DFT results

Compound, Symmetry, Case, Theory, Result
ordered CdSe0.875S0.125, No. 216, "temperature: 300, carriers: electrons, doping: 19", r2SCAN, "ratio of the best axis's peak power factor with electrons at 300 K by AMSET to the worst axis's at that doping 1.0; peak figure of merit with electrons at 300 K for an assumed lattice 0.13; electrons' deformation potential 3.9 eV; electronic permittivity, as AMSET was given it 6.4; static permittivity, as AMSET was given it 10.0; polar phonon's effective energy 26 meV"
Sc2Ba2O5, No. 46, "temperature: 300, carriers: electrons, doping: 19", r2SCAN, "ratio of the best axis's peak power factor with electrons at 300 K by AMSET to the worst axis's at that doping 1.3; peak figure of merit with electrons at 300 K for an assumed lattice 0.09; electrons' deformation potential 1.9 eV; electronic permittivity, as AMSET was given it 4.0; static permittivity, as AMSET was given it 18.3; polar phonon's effective energy 59 meV"
Sr2La2O5, Cmce, "temperature: 300, carriers: electrons, doping: 19", r2SCAN, "ratio of the best axis's peak power factor with electrons at 300 K by AMSET to the worst axis's at that doping 5.0; peak figure of merit with electrons at 300 K for an assumed lattice 0.14; electrons' deformation potential 1.8 eV; electronic permittivity, as AMSET was given it 4.2; static permittivity, as AMSET was given it 30.1; polar phonon's effective energy 56 meV"
MgGa2S4, R-3m, "temperature: 300, carriers: electrons, doping: 19", r2SCAN, "ratio of the best axis's peak power factor with electrons at 300 K by AMSET to the worst axis's at that doping 1.9; peak figure of merit with electrons at 300 K for an assumed lattice 0.12; electrons' deformation potential 5.4 eV; electronic permittivity, as AMSET was given it 5.2"